Simulation summary

Compound, Space group, Case, Method, Result
Rh2As, Fm-3m, (110)-oriented surface, r2SCAN, surface energy γ 1.64 J/m²
CsSc5Se8, C2/m, -, QSGW with the vertex, "E_g (QSGW with vertex corrections) 2.50 eV; minimum vertical gap E_g,dir at the vertex-corrected QSGW level 2.66 eV"
CuCd2GaTe4, I-4, "light: lamp, lifetime: 1, gap: HSE06, bands: semilocal", AMSET (on r2SCAN's bands), μ_n in the cell 1443.1 cm2/V·s; μ_p in the cell 81.9 cm2/V·s
In2Ti5N3, R-3m, -, "PBEsol+DMFT at 600 K with a fixed double counting, paramagnetic", "DMFT bandgap E_g in the PM phase 0.0 eV; DFT+DMFT mass enhancement factor 1.20; linear specific-heat coefficient γ (DMFT, per f.u.) 18.5 mJ/(mol K²); instantaneous on-site magnetic moment m_inst (DMFT) 1.566 μ_B; long-lived local magnetic moment (DMFT) 0.20 μ_B"